First-principles data

At the r²SCAN level, ScIr2Ga4 [R-3m, No. 166] shows a density of states within about 0.2 eV of the Fermi level of 0.419 states/eV per atom, a shear modulus (Hill average) of 45.79 GPa, a Young's modulus (Hill average) of 125.1 GPa, an elastic constant C11 of 250.8 GPa, an elastic constant C12 of 148.6 GPa and an elastic constant C13 of 90.18 GPa. At the GGA-PBEsol level, LiZrCu4 [F-43m] shows a density of states within about 0.2 eV of the Fermi level of 0.590 states/eV per atom. According to r²SCAN, NaZnSb [P4/nmm] has a density of states within about 0.2 eV of the Fermi level of 0.084 states/eV per atom. According to LDA (VWN), ScNbMnFe [P42/mmc, No. 131] (biaxially strained by +4.5% in the (001) plane) has a density of states within about 0.2 eV of the Fermi level of 1.021 states/eV per atom, a spin polarisation near the Fermi level of -37.41 % and a largest spin moment on one atom of 0.426 μB. At the TASK level, NbS2 [P42/mnm, No. 136] shows a density of states within about 0.2 eV of the Fermi level of 0.471 states/eV per atom. At the LDA level, Mo2As3 [C2/m, No. 12] (+1.6% equibiaxial strain in (001), other strain components zero) shows a density of states within about 0.2 eV of the Fermi level of 0.441 states/eV per atom. According to r²SCAN, Mg2PdAl [P4/mmm, No. 123] has a density of states within about 0.2 eV of the Fermi level of 0.324 states/eV per atom, a mean Fermi velocity of 9.560 10⁵ m/s, a shear modulus (Hill average) of 35.47 GPa, a Young's modulus (Hill average) of 93.30 GPa, an elastic constant C11 of 98.78 GPa and an elastic constant C12 of 73.49 GPa. According to HISS, Cu3In2Sn3 [R-3m, No. 166] (cell parameters taken from Ag3In2Sn3) (remark: doubtful: it relaxed to a cell whose proportions differ from the given one's by over 8%) has a density of states within about 0.2 eV of the Fermi level of 0.295 states/eV per atom. According to GGA-PBEsol, BaSrIrMg [R3m, No. 160] (+2.4% equibiaxial strain in (0001), other strain components zero) has a density of states within about 0.2 eV of the Fermi level of 0.744 states/eV per atom, an energy relative to the unstrained cell of 10.49 meV/atom and a mean in-plane stress, positive in tension of 1.920 GPa. According to HLE17, Hf5Ni3 [P4/mmm, No. 123] has a density of states within about 0.2 eV of the Fermi level of 1.045 states/eV per atom. According to r²SCAN, Sc2TiZnN [P4/mmm, No. 123] (-3% strain applied along the [001] axis) has a density of states within about 0.2 eV of the Fermi level of 0.499 states/eV per atom, an energy relative to the unstrained cell of 12.84 meV/atom and a uniaxial stress, positive in tension of -8.817 GPa. At the r²SCAN level, ZrTa2C3 [I4/mmm] (-2.4% uniaxial strain along [100]) shows a density of states within about 0.2 eV of the Fermi level of 0.286 states/eV per atom, an energy relative to the unstrained cell of 10.75 meV/atom and a uniaxial stress, positive in tension of -12.24 GPa. At the GGA-PBEsol level, Mo5Cu2 [C2/m, No. 12] shows a density of states within about 0.2 eV of the Fermi level of 0.729 states/eV per atom. According to HSE, SrIr2Si2 [I4/mmm, No. 139] has a density of states within about 0.2 eV of the Fermi level of 0.201 states/eV per atom. According to r²SCAN, Ag9Cu [P4/m, No. 83] (biaxially strained by -3% in the (100) plane) has a density of states within about 0.2 eV of the Fermi level of 0.261 states/eV per atom, an energy relative to the unstrained cell of 11.50 meV/atom and a mean in-plane stress, positive in tension of -3.894 GPa. At the optB88-vdW level, Cu2In3Bi2 [C2/m, No. 12] (cell parameters taken from Cu2In3Sn2) shows a density of states within about 0.2 eV of the Fermi level of 0.350 states/eV per atom.